When Ni on Zn's site in Zn2SnO4 in P4122 (on the 4a site with 6 O neighbours at a mean 2.13 Å) is calculated with r²SCAN, the nickel Bader net charge at a total defect charge of +2 is 1.54 e, the nickel Bader net charge at a total defect charge of +1 is 1.44 e and the nickel Bader net charge at a total defect charge of 0 is 1.28 e.